Formula  System  Method  Remark  Result
splitting of adsorbed SiCl<sub>3</sub>I into adsorbed SiCl<sub>2</sub>I and one chlorine adatom on the silicon-terminated (10-11) plane of hexagonal MoSi<sub>2</sub>  -  harmonic transition-state theory on RPBE//rev-vdW-DF2  the surface itself rearranges; the reactant is unbound in this method, so this means little  log10 of the forward rate coefficient in s⁻¹ at 200 °C -0.6; log10 of the forward rate coefficient in s⁻¹ at 300 °C 1.8; log10 of the forward rate coefficient in s⁻¹ at 400 °C 3.4
MoCl<sub>5</sub>(ads) → MoCl<sub>4</sub>(ads) + Cl(ads) on Mo(110) at an O precoverage of 6.2 nm⁻²  1.12 nm² surface supercell  harmonic transition-state theory on RPBE//rev-vdW-DF2  the layer rearranges into a higher form than its reference, and a lower one may exist; it may split as it lands; the saddle has no imaginary mode on a rigid slab; may be too fast, as any rise to the separated fragments isn't counted  log10 of the forward rate coefficient in s⁻¹ at 200 °C 12.2; log10 of the forward rate coefficient in s⁻¹ at 300 °C 12.2; log10 of the forward rate coefficient in s⁻¹ at 400 °C 12.2
decomposition of chemisorbed or physisorbed RhI<sub>3</sub> to surface-bound RhI<sub>2</sub> and I on Al/Rh-terminated RhAl(110)  -  harmonic transition-state theory on rev-vdW-DF2  this method missed its lab check on barriers  log10 of the forward rate coefficient in s⁻¹ at 200 °C 11.4; log10 of the forward rate coefficient in s⁻¹ at 300 °C 11.6; log10 of the forward rate coefficient in s⁻¹ at 400 °C 11.7; log10 of the reverse reaction rate per site in s⁻¹ at unit coverages and 300 °C 9.5; log10 of the reaction probability per incident gas molecule at 300 °C 0.0
reaction Al(CH3CH(CH3)O)* → Al* + CH3CH(CH3)O* on Al-terminated γ-TiAl(110)  -  harmonic transition-state theory on r2SCAN+rVV10//rev-vdW-DF2  the same calculation in rev-vdW-DF2 missed its lab check on barriers; the saddle has no imaginary mode on a rigid slab; the slab's lower magnetic state isn't used  log10 of the forward rate coefficient in s⁻¹ at 200 °C 2.0; log10 of the forward rate coefficient in s⁻¹ at 300 °C 3.7; log10 of the forward rate coefficient in s⁻¹ at 400 °C 4.9; log10 of the reverse reaction rate per site in s⁻¹ at unit coverages and 300 °C 8.6